DFT results

formula; system; theory; remark; result
net deposition reaction MoF5 (g) + 5⁄2 CH3CH2OH (g) -> Mo (s) + 5⁄2 CH3CHO (g) + 5 HF (g); -; RPBE//rev-vdW-DF2; this method missed its lab check, putting depositions too far uphill; "reaction energy (electronic) 2.60 eV; Gibbs free energy change at 200 °C for gaseous reactants and products each at 1 bar -0.30 eV; Gibbs free energy change at 300 °C for gaseous reactants and products each at 1 bar -0.84 eV; Gibbs free energy change at 400 °C for gaseous reactants and products each at 1 bar -1.37 eV"
clean Cu(111); Si atom (bonded to 3 H, and to 2 Cu of the surface) of intact adsorbed Si2H6, 1.14 nm⁻² coverage; r2SCAN on r2SCAN+rVV10 geometries; "partly dissociated, with a bond stretched by over 18%; at best metastable, as a reacted form is lower"; "Bader charge on Si in the ground state 1.80 e; q_Bader(Si) with the core hole (hole charge included) 0.81 e; number of electrons gained by the adsorbate on core-hole formation from Bader analysis, which overestimates the charge transfer 1.05"